First-principles data

crystal  symmetry  system  theory  remark  result
fluorinated α-Al2O3(0001), with 15.3 bridging F per nm²  -  band of the antisymmetric Al-F stretch of F bonded to two Al (mixed with the motion of the slab's own bonds; skeletal bend at Al bonded to three F and three O; the lower in wavenumber of 2 such; 8 modes per cell), 1.4 nm² cell  rev-vdW-DF2  not checked against measurements; less sure, as it couples to atoms that were held  IR intensity per cell with the field normal to the surface 0.0 km/mol
tetra-auricupride (AuCu)  -  r2SCAN structure  LAK + Boltzmann transport with a constant relaxation time  the same calculation in r2SCAN missed its lab check on Hall coefficients for a constant mean free path; the lattice has imaginary phonons at 295 K in one or more functionals  ordinary Hall coefficient for B ∥ a and ω_cτ ≪ 1 at 295 K (R_H < 0 for electrons) -0.648 ×10⁻¹⁰ m³/C; ordinary weak-field Hall coefficient at 295 K with the field along the c axis (negative for electron-like carriers) -0.367 ×10⁻¹⁰ m³/C; orientationally averaged weak-field ordinary Hall coefficient at 295 K -0.554 ×10⁻¹⁰ m³/C
gas-phase reaction CrO2Cl2 + NH3 → CrO2Cl(NH2) + HCl  -  -  transition-state theory on r2SCAN-D4//PBE0-D3(BJ)  not checked against measurements; the barrier from the reactants' complex may be much higher  decadic logarithm of the rate per molecule (s⁻¹) at T = 200 °C with 100 Pa of the co-reactant -4.3; decadic logarithm of the rate per molecule (s⁻¹) at T = 300 °C with 100 Pa of the co-reactant -3.0; decadic logarithm of the rate per molecule (s⁻¹) at T = 400 °C with 100 Pa of the co-reactant -2.1
(0001)-oriented β-Si3N4 with surface concentrations of 6.0 × 10¹⁴ NH2/cm² and 6.0 × 10¹⁴ NH/cm²  -  C atom (in C3H12HfN3; bonded to 3 H and C) of the adsorbed product of the step N-Hf(NH2)(NEtMe)2* + NH3 → N-Hf(NH2)2(NEtMe)* + HNEtMe (earlier: Hf(NEtMe)4 binds at N-H and loses NEtMe as HNEtMe, then NH3 replaces the grafted group's NEtMe with NH2, releasing HNEtMe), coverage 0.67 per nm²  PBEsol ΔSCF on r2SCAN+rVV10 geometries  its lab check passed, but had no case like this; the product may have lower forms  C 1s XPS peak position on a binding-energy scale zeroed at the adsorbate-free surface's vacuum level and calibrated with one measured line 288.50 eV
4H-carborundum  P63mc  Fe-for-Si substitution (Fe_Si), 4H polytype, hexagonal (h) Si site, charge +1, 1 unpaired electron  HSE  from a small supercell, whose images affect the defect strongly  on-site force constant of Fe along the softest direction 17.3 eV/Å²; intermediate principal value of the onsite force-constant tensor Φ_ii of the iron atom 19.6 eV/Å²; on-site IFC of Fe (stiffest axis) 22.1 eV/Å²
the reaction SiH3SiH2SiH2* → SiH3SiH2* + SiH2* on Ni/Si-terminated NiSi(111)  -  -  harmonic transition-state theory on rev-vdW-DF2  this method missed its lab check on barriers; the surface itself rearranges  log₁₀ of the forward rate constant k_f (s⁻¹) at 200 °C 7.6; log₁₀ of the forward rate constant k_f (s⁻¹) at 300 °C 8.4; log₁₀ of the forward rate constant k_f (s⁻¹) at 400 °C 8.9; log10 k_b (s⁻¹ per site, unit coverages) at 300 °C 2.5
Cl-modified (100) Si (2×1 reconstruction, starting termination of one H per dimer atom, 3.4 Cl-for-H substitutions per nm²)  -  recoil ejection of Cl from the surface, kick along the outward normal to the Cl atom, which has 1 Cl-Si bond to the surface and is outermost, 1.18 nm² cell at 0 K, one trajectory after a recoil of 5.028 eV  r2SCAN molecular dynamics  -  maximum restoring force on the Cl atom 2.64 eV/Å; Cl height change z − z_0 at the peak restoring force 0.60 Å; angle between the flight direction and the surface normal as the Cl comes clear 19 °; lateral kinetic energy of the Cl atom as it clears the surface 0.05 eV; slab kinetic energy as the Cl atom clears the surface 0.35 eV; largest slab-atom displacement at the moment the ejected Cl comes clear 0.26 Å
Mg-substituted polar orthorhombic HfO2 with Mg on 6.25% of cation sites and 3.12% of the O sites vacant to compensate it  -  stress-free, one quasi-random Hf30Mg2O62 cell, single domain, axis 1 the long one and 3 along the polarization as counted from fluorite  r²SCAN  not checked against measurements  piezoelectric tensor component e33 -0.77 C/m2; piezoelectric tensor component e31 -1.12 C/m2; piezoelectric tensor component e32 -1.07 C/m2; piezoelectric tensor component e15 -0.09 C/m2; piezoelectric tensor component e24 0.60 C/m2
Si-C bond breaking by HF in the water-solvated SiF3-CH3 cluster model of a low-permittivity organosilicate  -  no further explicit waters, etchant at 1 mol/L, direct path with no adduct  DLPNO-CCSD(T)/CBS//B3LYP-D4 plus ωB97M-V/SMD solvation  this method missed its lab check  effective activation Gibbs energy at 25 °C (maximum rise above the lowest preceding minimum, reactants included) 182.8 kJ/mol; log10 of the Eyring rate constant per bond (s⁻¹) at 25 °C and 1 M etchant -19.2
amorphous InGaZnO4  -  O atom (bonded to 3 In, 1 Ga and 1 Zn at 1.94 to 2.43 Å), defect-free, quenched sample 6  LAK on r2SCAN geometries  such values missed their lab check; a learned potential made the glass  ¹⁷O quadrupole coupling constant (C_Q) 1.01 MHz
(101) surface of α-cristobalite SiO2 with a single-silanol density of 4.9 nm⁻²  -  O atom (in C9H17N2O3Zr; bonded to H and O; accepting an H bond from O, donating an H bond to O) of the adsorbed product of the step O-Zr(C5H5)(NMe2)2* + O3 → O-Zr(C5H5)(NMe2)(NMeCH2-OOOH)* (earlier: ZrCp(NMe2)3 binds at O-H and loses NMe2 as HNMe2), coverage 0.61 per nm²  r2SCAN+rVV10  the product may have lower forms  O–H bond length 1.00 Å; O–O bond length 1.41 Å; H···acceptor distance of the hydrogen bond accepted from O 2.27 Å; H···acceptor distance of the hydrogen bond donated to O 1.67 Å; height above the topmost non-hydrogen atom of the adsorbate-free surface 1.7 Å
Sb-substituted 4H-SiC (P63mc, 2.08% of C atoms replaced, dopant density 1.0×10²¹ cm⁻³)  -  periodic array of neutral dopants, site beside 4 Si (hexagonal), at the undoped r2SCAN lattice, site symmetry 3m, no spin-orbit coupling  LAK on r2SCAN geometries  not checked against measurements; another form is close in energy, and other methods may prefer it  height of the Fermi level above the conduction band bottom for rigid-band doping of the pure crystal to the same free-electron density 0.324 eV; N(E_F) of the undoped host with rigid bands filled to the same electron concentration 6.7e+21 per eV per cm³
CHNH2_ads on iridium (111)  -  -  rev-vdW-DF2  this method missed its lab check  formation energy relative to CH4(g), NH3(g) and H2(g) 0.21 eV
O vacancy with two H inside, in amorphous InGaO (cation ratio In:Ga = 1:5)  -  mean over sites  HSE06 (relaxed in HSE06) + transition-state theory with r2SCAN prefactors  a learned potential made the glass; not checked against measurements  lg(k/s⁻¹) for the lowest-barrier H jump from metal to metal at 100 °C in charge state 0 -0.1; lg(k/s⁻¹) for the lowest-barrier H jump from metal to metal at 250 °C in charge state 0 3.6; lg(k/s⁻¹) for the lowest-barrier H jump from metal to metal at 400 °C in charge state 0 5.7
P21/c monoclinic phase of HfO2 with In dopants on 3.12% of cation sites and Ta co-dopants on 3.12%  -  stress-free, one quasi-random Hf30InTaO64 cell  HSE  not checked against measurements  smallest pseudocubic lattice constant 5.125 Å; median of the three pseudocubic lattice parameters 5.171 Å; max(a_pc, b_pc, c_pc) 5.303 Å
clean TiN(100) surface  -  reaction C4H9S* → C4H9* + S* at a full inhibitor layer of butanethiol (bound by BuSH → C4H9S* + ½ H2; 5.6 per nm²), 1.78 nm² cell  transition-state theory on rev-vdW-DF2//r2SCAN+rVV10  r2SCAN+rVV10 missed its lab check on layers' densities and losses  common logarithm of the forward-reaction rate coefficient in s⁻¹ at 250 °C -9.6